{"formula": "reaction Cu(C2H5)* + H* → Cu* + C2H6* on Al-terminated θ-CuAl2(001)", "xc": "harmonic transition-state theory on RPBE//rev-vdW-DF2", "remark": "a lower minimum lies just before the saddle", "log10 of the forward rate constant in s⁻¹ (200 °C, per site at unit coverages)": 5.1, "log10 of the forward rate constant in s⁻¹ (300 °C, per site at unit coverages)": 6.4, "log10 of the forward rate constant in s⁻¹ (400 °C, per site at unit coverages)": 7.3}
{"formula": "reaction CH3CH2C(O)CCHCHCH* + O* → CH3CH2C(O)CCHCHC* + OH* on the Co(0001) surface", "xc": "harmonic transition-state theory on r²SCAN+rVV10//rev-vdW-DF2", "remark": "the same calculation in rev-vdW-DF2 missed its lab check on barriers", "log10 of the forward rate constant in s⁻¹ (200 °C, per site at unit coverages)": 3.1, "log10 of the forward rate constant in s⁻¹ (300 °C, per site at unit coverages)": 4.8, "log10 of the forward rate constant in s⁻¹ (400 °C, per site at unit coverages)": 6.1}
{"formula": "the reaction CH3CH2CH3* → CH3CH2CH2* + H* on Mo/Si-terminated tetragonal MoSi2(110)", "xc": "harmonic transition-state theory on RPBE//rev-vdW-DF2", "remark": "the reactant is unbound in this method, so this means little", "log10 of the forward rate constant in s⁻¹ (200 °C)": 0.2, "log10 of the forward rate constant in s⁻¹ (300 °C)": 2.2, "log10 of the forward rate constant in s⁻¹ (400 °C)": 3.7}
{"formula": "reaction SiHN(C(CH3)(NCH3))(CH3)* → Me-amd* + SiH* on Sc/Si-terminated ScSi(010) (axes c < a < b)", "case": "Me-amd: N,N'-dimethylacetamidinate", "xc": "harmonic transition-state theory on optB88-vdW//rev-vdW-DF2", "remark": "the same calculation in rev-vdW-DF2 missed its lab check on barriers; the program warned about an electronic state", "log10 of the forward rate constant in s⁻¹ (200 °C)": 12.6, "log10 of the forward rate constant in s⁻¹ (300 °C)": 12.7, "log10 of the forward rate constant in s⁻¹ (400 °C)": 12.7, "log10 of the backward rate constant in s⁻¹ (300 °C, per site at unit coverages)": 1.6}
{"formula": "reaction Ni(tmeda)Cl2* → Ni(CH3N(CH2)CH2CH2N(CH3)CH3)Cl2* + H* on Ni/Si-terminated NiSi(111)", "case": "tmeda: tetramethylethylenediamine", "xc": "harmonic transition-state theory on optB88-vdW//rev-vdW-DF2", "remark": "the same calculation in rev-vdW-DF2 missed its lab check on barriers; it probably has a faster way to split", "log10 of the forward rate constant in s⁻¹ (200 °C)": -4.9, "log10 of the forward rate constant in s⁻¹ (300 °C)": -2.0, "log10 of the forward rate constant in s⁻¹ (400 °C)": 0.1, "log10 of the backward rate constant in s⁻¹ (300 °C, per site at unit coverages)": -16.0, "log10 of the reaction probability per collision from the gas (300 °C)": 0.0}
{"formula": "reaction Rh(acac)(CO)2* + O* → Rh(acac)(CO)* + CO2* on Rh(111) precovered with 5.1 O per nm²", "case": "1.57 nm² cell, acac: acetylacetonate", "xc": "harmonic transition-state theory on rev-vdW-DF2", "remark": "this method missed its lab check on clean surfaces' barriers; the barrier may be too low, as DFT didn't follow the whole path; DFT didn't follow the whole path; may be too fast, as any rise to the separated fragments isn't counted", "log10 of the forward rate constant in s⁻¹ (200 °C, per site at unit coverages)": -1.1, "log10 of the forward rate constant in s⁻¹ (300 °C, per site at unit coverages)": 1.4, "log10 of the forward rate constant in s⁻¹ (400 °C, per site at unit coverages)": 3.2}
{"formula": "reaction CH3* + O* → CH2* + OH* on the Ir(111) surface", "xc": "harmonic transition-state theory on r²SCAN+rVV10//rev-vdW-DF2", "remark": "the same calculation in rev-vdW-DF2 missed its lab check on barriers", "log10 of the forward rate constant in s⁻¹ (200 °C, per site at unit coverages)": -2.0, "log10 of the forward rate constant in s⁻¹ (300 °C, per site at unit coverages)": 0.5, "log10 of the forward rate constant in s⁻¹ (400 °C, per site at unit coverages)": 2.2, "log10 of the backward rate constant in s⁻¹ (300 °C, per site at unit coverages)": 2.3}
{"formula": "the reaction Mo(N(CH3)2)2* + H* → Mo(N(CH3)2)* + HN(CH3)2* on Si-terminated Mo3Si(110)", "xc": "harmonic transition-state theory on RPBE//rev-vdW-DF2", "remark": "the saddle is only one stage's, and another may be higher; DFT didn't follow the whole path", "log10 of the forward rate constant in s⁻¹ (200 °C, per site at unit coverages)": 6.6, "log10 of the forward rate constant in s⁻¹ (300 °C, per site at unit coverages)": 8.1, "log10 of the forward rate constant in s⁻¹ (400 °C, per site at unit coverages)": 9.2, "log10 of the backward rate constant in s⁻¹ (300 °C, per site at unit coverages)": 7.8}
{"formula": "the reaction BH2Cl* → BHCl* + H* on W(110)", "xc": "harmonic transition-state theory on RPBE//rev-vdW-DF2", "log10 of the forward rate constant in s⁻¹ (200 °C)": 9.9, "log10 of the forward rate constant in s⁻¹ (300 °C)": 10.6, "log10 of the forward rate constant in s⁻¹ (400 °C)": 11.1, "log10 of the backward rate constant in s⁻¹ (300 °C, per site at unit coverages)": 7.7, "log10 of the reaction probability per collision from the gas (300 °C)": 0.0}
{"formula": "reaction Al(CH3)(Cp)* → Al(CH3)* + (Cp)* on Al/Ni-terminated NiAl(110)", "xc": "harmonic transition-state theory on r²SCAN+rVV10//rev-vdW-DF2", "remark": "the same calculation in rev-vdW-DF2 missed its lab check on barriers; the saddle is mainly another motion than the bond's breaking", "log10 of the forward rate constant in s⁻¹ (200 °C)": 11.5, "log10 of the forward rate constant in s⁻¹ (300 °C)": 11.5, "log10 of the forward rate constant in s⁻¹ (400 °C)": 11.5, "log10 of the backward rate constant in s⁻¹ (300 °C, per site at unit coverages)": 8.7}
{"formula": "the reaction MoO2Cl2* + H* → MoO2Cl* + HCl* on Mo(110) precovered with 5.3 H per nm²", "case": "1.12 nm² cell", "xc": "harmonic transition-state theory on optB88-vdW//rev-vdW-DF2", "remark": "the same calculation in rev-vdW-DF2 missed its lab check on clean surfaces' barriers; it may split as it lands; only an estimate, as no saddle converged; may be too fast, as any rise to the separated fragments isn't counted", "log10 of the forward rate constant in s⁻¹ (200 °C, per site at unit coverages)": -16.2, "log10 of the forward rate constant in s⁻¹ (300 °C, per site at unit coverages)": -10.7, "log10 of the forward rate constant in s⁻¹ (400 °C, per site at unit coverages)": -6.8}
{"formula": "CH2* dissociation to CH* + H* over Si-precovered, Si-terminated CoSi2(111) (16.1 adatoms/nm²)", "case": "lateral cell area: 1.12 nm²", "xc": "harmonic transition-state theory on optB88-vdW//rev-vdW-DF2", "remark": "the same calculation in rev-vdW-DF2 missed its lab check on clean surfaces' barriers", "log10 of the forward rate constant in s⁻¹ (200 °C)": -3.6, "log10 of the forward rate constant in s⁻¹ (300 °C)": -0.6, "log10 of the forward rate constant in s⁻¹ (400 °C)": 1.4, "log10 of the backward rate constant in s⁻¹ (300 °C, per site at unit coverages)": 4.2}
{"formula": "formation of MoO(NH)Cl3* and Cl* from MoO(NH)Cl4* on the Mo/N-terminated β-Mo2N(001) slab", "xc": "harmonic transition-state theory on r²SCAN+rVV10//rev-vdW-DF2", "remark": "the same calculation in rev-vdW-DF2 missed its lab check on barriers", "log10 of the forward rate constant in s⁻¹ (200 °C)": 12.3, "log10 of the forward rate constant in s⁻¹ (300 °C)": 12.3, "log10 of the forward rate constant in s⁻¹ (400 °C)": 12.4, "log10 of the backward rate constant in s⁻¹ (300 °C, per site at unit coverages)": -10.6}
{"formula": "cleavage of CH2CHC* into CH2* and CHC* on PtSi(011) terminated by Si (axis convention b < a < c)", "xc": "harmonic transition-state theory on RPBE//rev-vdW-DF2", "log10 of the forward rate constant in s⁻¹ (200 °C)": -0.2, "log10 of the forward rate constant in s⁻¹ (300 °C)": 2.4, "log10 of the forward rate constant in s⁻¹ (400 °C)": 4.2, "log10 of the backward rate constant in s⁻¹ (300 °C, per site at unit coverages)": 5.7}
{"formula": "bond-breaking step CO2* → CO* + O* on oxygen-precovered ruthenium (0001), 5.9 O nm⁻²", "case": "lateral cell area: 1.02 nm²", "xc": "harmonic transition-state theory on RPBE//rev-vdW-DF2", "remark": "the barrier may be too high, as the path starts above the reactants' lowest state; the reactant is unbound in this method, so this means little", "log10 of the forward rate constant in s⁻¹ (200 °C)": -0.6, "log10 of the forward rate constant in s⁻¹ (300 °C)": 1.5, "log10 of the forward rate constant in s⁻¹ (400 °C)": 3.0}
{"formula": "loss of one H atom from adsorbed NH3 to the surface, forming NH2* and H*, on Si-terminated NiSi2(111)", "xc": "harmonic transition-state theory on RPBE//rev-vdW-DF2", "log10 of the forward rate constant in s⁻¹ (200 °C)": 3.9, "log10 of the forward rate constant in s⁻¹ (300 °C)": 5.3, "log10 of the forward rate constant in s⁻¹ (400 °C)": 6.3, "log10 of the backward rate constant in s⁻¹ (300 °C, per site at unit coverages)": 1.6, "log10 of the reaction probability per collision from the gas (300 °C)": -7.5}